First-principles data

* PdNi5 (P4/mmm): r2SCAN magnetization M 0.66 μ_B/atom
* Ir3PuB2 (P6/mmm), (0001)-plane biaxial strain: +0.8%: LDA magnetization M 0.86 μ_B/atom
* Co4RuAl3 (P4mm): r2SCAN magnetization M 0.85 μ_B/atom
* Co2UGe2 (I4/mmm), (001)-plane biaxial strain: +1.6%: LDA magnetization M 0.47 μ_B/atom